Calculated properties

compound	symmetry	system	method	remark	result
BeCdSi2As4	I-4	temperature: 300, mass of: Si, mass: 72.6	Boltzmann equation in r2SCAN, with Si's mass set to 72.6	-	relative coherence contribution to the lattice thermal conductivity at 300 K (BTE, r2SCAN, one element's mass changed) 0.29 %; four-phonon scattering fraction for heat-carrying modes at 300 K from the Boltzmann transport equation with r2SCAN and an altered atomic mass for one element 9.3 %; Λ50 at 300 K (phonon BTE, r2SCAN, mass of one element changed) 305.2 nm; lattice thermal conductivity along the a axis at 300 K from the Boltzmann transport equation in r2SCAN with the atomic mass of one element changed 18.04 W/(m K); κL along b at 300 K (r2SCAN, phonon BTE, modified mass for one element) 18.04 W/(m K); κph ∥ c (300 K, phonon BTE, DFT-r2SCAN, modified mass for one element) 14.78 W/(m K)
CuV2Te4	C2/m	-	DFT-r2SCAN	-	imaginary part of the interband dielectric function averaged over 800–2500 nm 17.9; volume-normalized absorption cross-section of a small spherical particle in water, averaged over λ = 700–1350 nm 7.0 μm² per μm³; volume-normalized absorption cross-section of a small spherical particle in water, averaged over λ = 400–700 nm 14.2 μm² per μm³
BaMn2O4	P21/m	-	Boltzmann equation in r2SCAN+U	without scattering by spins	κL,max/κL,min at 300 K from the r²SCAN+U phonon BTE 3.16; smallest principal value of the lattice thermal conductivity tensor at 300 K from the Boltzmann transport equation with r²SCAN+U 3.35 W/(m K); r2SCAN+U direction-averaged lattice thermal conductivity κL at 300 K 5.88 W/(m K)
KCu3Te2	C2/m	-	DFT-HSE06	-	calculated energy gap 1.11 eV
Ca4HfZrO8	Pbam	temperature: 300	DFT-r2SCAN	-	κL along c at 300 K (r2SCAN-BTE) 10.15 W/(m K)
FeCrTeO6	P-421m	(110) surface	DFT-r2SCAN	-	E_surf 1.06 J/m2
Nb2V2C3	C2/m	-	DFT-r2SCAN	-	calculated density 6.73 g/cm³; signed distance to the hull of all other phases (positive above) 6 meV/atom; cohesive energy 7.09 eV/atom; electronic density of states at the Fermi level N(EF) 0.50 per eV per atom
In3Se2	R-3m	(10-17) surface	r2SCAN+rVV10	-	work function φ 4.64 eV
Al8BC5	R-3m	-	r2SCAN with the coupling to phonons	-	γ (r2SCAN) 11.67 mJ/(mol K²)
Li4CaP2	R-3m	-	DFT-r2SCAN	-	ΔHf -0.97 eV/atom
Ba2FeO3Br	P4/nmm	-	r2SCAN+U+rVV10	-	shear elastic modulus 35 GPa; modulus of elasticity in tension 88 GPa
AgZn3GaS5	P1	-	an optimally tuned hybrid (PBE-based)	-	tuned fraction of short-range exact exchange 31.4 %; mean-square spread of the Wannier orbital chosen for optimal tuning 2.08 Å²
indium monoselenide (InSe)	R3m	gap: HSE06, wavelength: 2000, height: 310	MPB, on r2SCAN with the gap of HSE06	-	smallest distance between the centers of two waveguides for 2000 nm light 1743 nm
ScHfN2	R-3m	-	DFT-r2SCAN	-	mean atomic volume 11.5 Å3/atom
Al4V2O9	P-3c1	-	DFT-HSE06	-	Δn at 193 nm (HSE06 bands) 0.126; refractive index n at 193 nm from the HSE06 band structure 2.14
LuYO2(O2)	Cm	-	DD-r2SCANH with spin-orbit coupling	-	DD-r²SCANH Eg(min. direct) − Eg(fundamental) 0.15 eV